crystal & case & method & work function [eV] \\
\hline
A15 Mo$_3$Al(111) & Al termination above 3 Mo & r²SCAN & 4.21 \\